Computed values

## CH<sub>2</sub>C(C)O adsorbed on the Mo(111) surface
rev-vdW-DF2 results
total net Bader charge summed over the adsorbate atoms: -1.71 e
adsorbate-induced work function change, one adsorbate per 1.2 nm²: -0.06 eV
wavenumber of the stiffest harmonic adsorbate mode: 3124 cm-1

## cyclo-C(CF<sub>3</sub>)CHC(CF<sub>3</sub>)OSiHO_ads at the Ir(111) surface
rev-vdW-DF2 results
total net Bader charge summed over the adsorbate atoms: 0.21 e
adsorbate-induced work function change, one adsorbate per 1.61 nm²: 0.09 eV
wavenumber of the stiffest harmonic adsorbate mode: 3003 cm-1

## SiCl<sub>4</sub> on O-precovered Ru(0001) (quarter monolayer, hcp hollows, 2×2 periodicity), non-dissociative adsorption, θ = 0.99 nm⁻²
r2SCAN+rVV10 results
remark: at best metastable, as a reacted form is lower in r2SCAN+rVV10
q<sub>ads</sub> (Bader, net): 0.02 e
change in work function on adsorption (ΔΦ): -0.56 eV

## Zr(NEtMe)4 adsorbed on bare α-quartz SiO2(0001), closed by siloxane bridges, non-dissociative adsorption, θ = 0.70 nm⁻²
r2SCAN+rVV10 results
q<sub>ads</sub> (Bader, net): 0.03 e
change in vacuum level on adsorption: 0.08 eV

## SiHCl adsorbed on the Rh(111) surface
rev-vdW-DF2 results
total net Bader charge summed over the adsorbate atoms: 0.57 e
adsorbate-induced work function change, one adsorbate per 1.01 nm²: -0.16 eV
wavenumber of the stiffest harmonic adsorbate mode: 2110 cm-1

## trimethyl(pyrrolidino)silane adsorbed on amorphous HfO2 with 6.7 OH per nm², non-dissociative adsorption, θ = 0.84 nm⁻²
r2SCAN+rVV10 results
remark: one small patch, and a learned potential made the glass
q<sub>ads</sub> (Bader, net): 0.02 e
change in vacuum level on adsorption: -0.36 eV

## atomic Cl adsorbed on β-Si3N4(0001) with 6.0 F and 6.0 NH per nm², surface concentration 0.67E14 cm-2
r2SCAN+rVV10 results
remark: the gap nearly closes, so it's sensitive to the cell and method
q<sub>ads</sub> (Bader, net): -0.42 e
change in vacuum level on adsorption: 0.75 eV
magnitude of the net Hirshfeld spin moment on the adsorbate: 0.44 μB

## MgCp2 adsorbed on Si(111), with one CH3 on each top Si atom, non-dissociative adsorption, θ = 0.87 nm⁻²
r2SCAN+rVV10 results
q<sub>ads</sub> (Bader, net): -0.01 e
change in vacuum level on adsorption: -0.02 eV

## SiH2OC(CH3)(CHC(CH3)(O)) adsorbed on Ni/Si-terminated NiSi(111)
rev-vdW-DF2 results
total net Bader charge summed over the adsorbate atoms: -2.39 e
adsorbate-induced work function change, one adsorbate per 1.16 nm²: -0.16 eV
wavenumber of the stiffest harmonic adsorbate mode: 3059 cm-1